DFT (PBEsol) run on La7O48RuSb8Ti8 (C2) (remark: the magnetic order is undecided) finished: total magnetic moment per atom = 0.01 μB/atom
r2SCAN meta-GGA run on Fe7Mn6 (R3m), (20-25) facet finished: surface energy γ = 2.25 J/m^2
r2SCAN meta-GGA run on SeTe2Zn3 (Cc), neutral Zn-site vacancy, μ_Zn at the Zn-rich limit finished: defect formation enthalpy ΔH_f = 2.79 eV
r2SCAN meta-GGA run on lead orthovanadate (Pb3V2O8) (R-3m) finished: calculated density = 7.48 g/cm^3, E_hull (compound itself excluded from the hull) = 21 meV/atom, atomisation energy per atom = 5.15 eV per atom
DD-RSH-CAM, as a correction to r2SCAN+rVV10 run on wurtzite-derived cadmium germanium nitride, (100) facet finished: depth of the DD-RSH-CAM conduction band minimum below the vacuum level = 4.03 eV, ionisation energy of the most stable surface (DD-RSH-CAM) = 6.61 eV
HSE06 hybrid DFT run on AsCdP (I212121) finished: theoretical direct band gap = 1.79 eV
r2SCAN+U run on InO4W (Cmmm) finished: volume = 12.1 A^3/atom
r2SCAN meta-GGA run on BaO3Ta (Pm-3m), species: O2 finished: negative of the reaction energy for O2 uptake = 9.13 eV per molecule, relative mass taken up as O2 in the first step = 2.0 %
r2SCAN+rVV10 run on Th3RuTe2 (C2/m) finished: total magnetic moment per atom = 0.00 μB/atom
r2SCAN+rVV10 run on ThB12 (Fm-3m) finished: total magnetic moment per atom = 0.00 μB/atom
r2SCAN meta-GGA run on Mn10Pb3Si3 (Cm), (001) facet (remark: perhaps lowered by a distortion) finished: surface energy γ = 0.79 J/m^2
r2SCANh run on CrO48Pb16Ti15 (I4/mmm) (remark: the magnetic order is undecided) finished: maximum atomic magnetic moment μ_max = 1.69 μB, magnetisation μ_0M = 0.02 T
HSE06 hybrid DFT run on CdMg2O3 (Immm) finished: theoretical direct band gap = 4.20 eV, theoretical band gap including spin-orbit coupling = 3.29 eV, calculated density = 5.42 g/cm^3, E_hull (compound itself excluded from the hull) = 81 meV/atom
vdW-DF3-opt2 run on lead diselenide (PbSe2) (P-3m1) finished: E_form = -0.13 eV per atom
r2SCAN meta-GGA run on Hf3MoZn2 (Cmmm) finished: particle elongation (Gibbs–Wulff construction) = 1.03, flatness of the equilibrium crystal habit = 1.1, ⟨γ⟩_Wulff = 2.034 J/m^2, formation energy E_f of 5 nm NPs = 0.069 eV per atom, Wadell sphericity of the Wulff polyhedron = 0.95
a search for surface states (r2SCAN) run on Ba2TiSi2O8 (P4bm) (remark: may differ on a face or cut of like energy; a learned potential puts a cut that couldn't be used 0.42 J/m² lower) finished: theoretical energy depth to which empty surface states extend into the bandgap = 0.48 eV, theoretical energy by which filled surface states extend into the bandgap = 1.19 eV, theoretical portion of the bandgap spanned by surface states = 1.66 eV